{"formula": "4H-carborundum", "case": "Ca_Si defect, 4H polytype, quasi-cubic (k) Si site, charge +1, 3 unpaired electrons, no free-carrier scattering, averaged over directions", "xc": "PBEsol (partly with r2SCAN force constants) + T-matrix and Boltzmann transport", "remark": "the same calculation in r2SCAN missed its lab check on dopants that give free carriers; the defect's scattering is probably a little low; leaves out scattering by the defect's spin or reorientation; from a small supercell, whose images affect the defect strongly", "threshold defect concentration (lowering the lattice thermal conductivity at 300 K by 10%) [cm⁻³]": 1.1e+18, "threshold defect concentration (lowering the lattice thermal conductivity at 300 K by 50%) [cm⁻³]": 3.7e+19}